- Ca2NiCu (space group R3m), (11-20) surface, 6.1 Å film: WC density of states within about 0.2 eV of the Fermi level 0.699 states/eV per atom